DFT results

MACE-MPA-0+D3(BJ) (machine-learned potential) run on YNbSe4 in I41/a (remark: without LO-TO splitting) finished: highest zone-center phonon frequency = 217 cm-1